Crystal	System	Method	Remark	Band position (harmonic approximation) [1/cm]
(101)-oriented α-cristobalite SiO₂ with 2.4 O–TMS and 2.4 OH surface groups per 100 Å²	band of the C-H stretch of CH3 bonded to Si (one mode per cell) at the reacting site after the step O-H* + HfCl4 → O-HfCl3* + HCl, simulation cell of 1.6 nm²	rev-vdW-DF2	such values missed their lab check in r2SCAN+rVV10; one of several forms of this termination; the product may have lower forms	3005